{"compound": "In2TiY2", "space_group": "Immm", "system": "on the lattice of Y2ScIn2", "method": "LDA", "net magnetic moment μ [μ_B/atom]": 0.24}
{"compound": "Pt4FeMnTi2", "space_group": "Cmmm", "method": "BEEF-vdW", "net magnetic moment μ [μ_B/atom]": 0.72}
{"compound": "Sc2CrAuC", "space_group": "P4/mmm", "system": "at 4 GPa", "method": "HSE06", "net magnetic moment μ [μ_B/atom]": 0.52}
{"compound": "CuAu-I-type PdMn", "method": "HSE12s", "net magnetic moment μ [μ_B/atom]": 0.00}